Simulation summary

Task: estimate the HSE06 result for cobalt incorporated on the tin sublattice in α-tin monoxide (1 in every 16 substituted).
Answer: density of states within about 0.4 eV of the Fermi level 0.009 states/eV per atom, net spin moment of the cell 3 μB and largest spin moment on one atom 2.624 μB

Q: What does LDA give for a 2D sheet of Bi₅SbS₄Te₅ (Cm, monoclinic) (2-layer stack)?
A: The electron effective mass is 0.10 m_e.

Q: What does MACE-MPA-0 (machine-learned potential) give for zirconium incorporated on the lutetium sublattice in LuCuIn (P31m, trigonal) (1 in every 9 substituted) (remark: doubtful: it relaxed to a cell whose proportions differ from the given one's by over 8%)?
A: The substitution energy is 0.56 eV.

Q: What does SevenNet-l3i5 (machine-learned potential) give for Mn₃Ga₂Al₂ (C2/m, monoclinic)?
A: The lowest optical phonon at the zone centre (negative if imaginary) is 117.8 cm⁻¹.